{"compound": "P21/c-phase HfO2 with 6.25% of the cation sites taken by Nb and 3.12% of the anion sites taken by N", "system": "fully relaxed, single Hf30Nb2O62N2 SQS", "method": "r2SCAN+rVV10", "Born effective charge Z* of Nb (average) [e]": 5.86, "Born effective charge Z* of Hf (average) [e]": 5.18, "Born effective charge Z* of O (average) [e]": -2.60, "Born effective charge Z* of N (average) [e]": -3.15}
{"compound": "polar orthorhombic ZrO2 (space group Pca2_1) with 3.12% of the cations replaced by Mg and 6.25% by Nb", "system": "fully relaxed, single Zr29Nb2MgO64 SQS", "method": "r2SCAN+rVV10", "Born effective charge Z* of Nb (average) [e]": 6.26, "Born effective charge Z* of Zr (average) [e]": 5.39, "Born effective charge Z* of Mg (average) [e]": 2.42, "Born effective charge Z* of O (average) [e]": -2.67}
{"compound": "m-phase ZrO2 (P21/c) containing calcium at 3.12% and niobium at 6.25% of all cations", "system": "fully relaxed, single Zr29Nb2CaO64 SQS", "method": "r2SCAN+rVV10", "Born effective charge Z* of Nb (average) [e]": 6.29, "Born effective charge Z* of Zr (average) [e]": 5.33, "Born effective charge Z* of Ca (average) [e]": 2.55, "Born effective charge Z* of O (average) [e]": -2.65}
{"compound": "tetragonal (P42/nmc) ZrO2:Nb,N with Nb at a cation-site fraction of 12.5% and N at an anion-site fraction of 6.25%", "system": "fully relaxed, single Zr28Nb4O60N4 SQS", "method": "r2SCAN+rVV10", "Born effective charge Z* of Nb (average) [e]": 5.99, "Born effective charge Z* of Zr (average) [e]": 5.51, "Born effective charge Z* of O (average) [e]": -2.75, "Born effective charge Z* of N (average) [e]": -3.22}
{"compound": "HfO2, tetragonal, S.G. P42/nmc, cation sites 3.12% Ba and 6.25% Nb", "system": "fully relaxed, single Hf29Nb2BaO64 SQS", "method": "r2SCAN+rVV10", "remark": "the tetragonal cell is distorted, and is tetragonal only on average", "Born effective charge Z* of Nb (average) [e]": 6.26, "Born effective charge Z* of Hf (average) [e]": 5.28, "Born effective charge Z* of Ba (average) [e]": 2.88, "Born effective charge Z* of O (average) [e]": -2.64}